Computed values

At the transition-state theory on optB88-vdW//r2SCAN+rVV10 level, the reaction [C5H7O2]* + MoO2Cl2 → Cl* + [C5H7O2]MoO2Cl* at a full inhibitor layer of acetylacetone (enol) (bound by Hacac + OH* → C5H7O2* + H2O; 0.7 per nm²) on amorphous SiO2 with a methylated surface, used as a model of SiOCH, having 2.8 Si-CH3 and 1.4 OH per square nanometer (1.45 nm² cell, gas at 10 Pa) (remark: not checked against measurements; from a constrained structure, not a true saddle; one patch of a glass that a learned potential made; the product can fall back, so it assumes a further step that takes 1 s; the slab may have a lower form; with estimated vibrations) shows a log10(net TOF / s⁻¹) at 250 °C, without competing reactions of -21.5, a log10(net TOF / s⁻¹) at 400 °C, without competing reactions of -19.7 and a log10(net TOF / s⁻¹) at 550 °C, without competing reactions of -18.5.

At the transition-state theory on optB88-vdW//r2SCAN+rVV10 level, the reaction Ru(PhEt)(Et-chd) → Ru(PhEt)* + Et-chd (Ru(PhEt)(Et-chd) = (1-ethyl-1,4-cyclohexadiene)(ethylbenzene)ruthenium) on β-Si3N4(0001) with 6.0 × 10¹⁴ cm⁻² OH and 6.0 × 10¹⁴ cm⁻² NH (1.50 nm² cell, gas at 10 Pa) (remark: r2SCAN+rVV10 missed its lab check on sticking probabilities; a lower path may exist; from a constrained structure, not a true saddle; the slab has a lower form; with estimated vibrations) shows a log10(net TOF / s⁻¹) at 150 °C, without competing reactions of -24.4, a log10(net TOF / s⁻¹) at 250 °C, without competing reactions of -20.0, a log10(net TOF / s⁻¹) at 350 °C, without competing reactions of -17.0 and a log10(net TOF / s⁻¹) at 450 °C, without competing reactions of -14.9.

According to transition-state theory on rev-vdW-DF2//r2SCAN+rVV10, the reaction CH3S* + H2 → MeSH + H* at a full inhibitor layer of methanethiol (bound by MeSH + OH* → CH3S* + H2O; 4.5 per nm²) on amorphous Al2O3 surface bearing 7.2 OH groups per nm² (1.11 nm² cell, gas at 10 Pa) (remark: r2SCAN+rVV10 missed its lab check on layers' densities and losses; one patch of a glass that a learned potential made; the slab has a lower form) has a log10(net TOF / s⁻¹) at 150 °C, without competing reactions of -15.0, a log10(net TOF / s⁻¹) at 250 °C, without competing reactions of -11.6, a log10(net TOF / s⁻¹) at 350 °C, without competing reactions of -9.4 and a log10(net TOF / s⁻¹) at 450 °C, without competing reactions of -7.7.

According to transition-state theory on optB88-vdW//r2SCAN+rVV10, the reaction O-H* + Hf(MeCp)2Me2 → O-Hf(MeCp)Me2* + MeCpH (Hf(MeCp)2Me2 = dimethylbis(methylcyclopentadienyl)hafnium) at a full inhibitor layer of aniline (bound by aniline + OH* → C6H6N* + H2O; 4.2 per nm²), less one molecule per cell, on amorphous HfO2 surface bearing 6.7 OH groups per nm² (1.19 nm² cell, gas at 10 Pa) (remark: not checked against measurements; a surface atom is drawn up, over an unknown barrier; an unconfirmed saddle; one patch of a glass that a learned potential made; with estimated vibrations) has a log10(net TOF / s⁻¹) at 150 °C, without competing reactions of -22.9, a log10(net TOF / s⁻¹) at 250 °C, without competing reactions of -19.1 and a log10(net TOF / s⁻¹) at 350 °C, without competing reactions of -16.4.

According to transition-state theory on optB88-vdW//r2SCAN+rVV10, the reaction [C5H4N]* + Mo(CO)6 → [C5H4N]Mo(CO)5* + CO at a full inhibitor layer of pyridine (bound by pyridine → C5H4N* + ½ H2; 4.6 per nm²) on bare Mo(110) surface (1.54 nm² cell, gas at 10 Pa) (remark: not checked against measurements; a higher saddle may lie on the way; from a constrained structure, not a true saddle; with estimated vibrations) has a log10(net TOF / s⁻¹) at 150 °C, without competing reactions of -40.2, a log10(net TOF / s⁻¹) at 250 °C, without competing reactions of -33.2 and a log10(net TOF / s⁻¹) at 350 °C, without competing reactions of -28.4.

At the transition-state theory on optB88-vdW//r2SCAN+rVV10 level, the reaction [C2H3O2]* + MoOCl4 → Cl* + [C2H3O2]MoOCl3* at a full inhibitor layer of acetic acid (bound by AcOH → C2H3O2* + ½ H2; 7.4 per nm²) on bare W(110) (1.48 nm² cell, gas at 10 Pa) (remark: not checked against measurements; each molecule is taken to wait as the bound ion; from a constrained structure, not a true saddle; its electronic state is in doubt; the adsorbed precursor is ionized, so this holds only at about one per cell; the final products' energy is unknown; with estimated vibrations) shows a log10(net TOF / s⁻¹) at 250 °C, without competing reactions of -30.5, a log10(net TOF / s⁻¹) at 400 °C, without competing reactions of -21.1 and a log10(net TOF / s⁻¹) at 550 °C, without competing reactions of -15.8.

According to transition-state theory on r2SCAN+rVV10, the reaction C6H13S* + H2O → HexSH + OH* at a full inhibitor layer of hexanethiol (bound by HexSH → C6H13S* + ½ H2; 5.7 per nm²) on bare Ru(0001) surface (1.57 nm² cell, gas at 10 Pa) (remark: this method missed its lab check on layers' densities and losses; a higher saddle may lie on the way; the loss may only thin the layer) has a log10(net TOF / s⁻¹) at 150 °C, without competing reactions of -22.5, a log10(net TOF / s⁻¹) at 250 °C, without competing reactions of -16.8, a log10(net TOF / s⁻¹) at 350 °C, without competing reactions of -12.9 and a log10(net TOF / s⁻¹) at 450 °C, without competing reactions of -10.1.

According to transition-state theory on rev-vdW-DF2//r2SCAN+rVV10, the reaction Hf(NMe2)4 → Hf(NMe2)3* + NMe2* (Hf(NMe2)4 = tetrakis(dimethylamido)hafnium) at a full inhibitor layer of hexanethiol (bound by HexSH → C6H13S* + ½ H2; 6.1 per nm²) on bare Cu(111) (1.48 nm² cell, gas at 10 Pa) (remark: not checked against measurements; a surface atom is drawn up, over an unknown barrier; from a constrained structure, not a true saddle; its electronic state is in doubt; the final products' energy is unknown; with estimated vibrations) has a log10(net TOF / s⁻¹) at 150 °C, without competing reactions of -46.0, a log10(net TOF / s⁻¹) at 250 °C, without competing reactions of -38.3 and a log10(net TOF / s⁻¹) at 350 °C, without competing reactions of -33.0.

According to transition-state theory on optB88-vdW//r2SCAN+rVV10, the reaction N-H* + Hf(NMe2)4 → N-Hf(NMe2)3* + HNMe2 (Hf(NMe2)4 = tetrakis(dimethylamido)hafnium) on TiN(111) fully covered by NH groups sitting where the next N atoms would be (0.93 nm² cell, gas at 10 Pa) (remark: r2SCAN+rVV10 missed its lab check on sticking probabilities; crowded by its periodic images; includes a surface proton's move) has a log10(net TOF / s⁻¹) at 150 °C, without competing reactions of -2.3, a log10(net TOF / s⁻¹) at 250 °C, without competing reactions of -2.8, a log10(net TOF / s⁻¹) at 350 °C, without competing reactions of -3.1 and a log10(net TOF / s⁻¹) at 450 °C, without competing reactions of -3.4.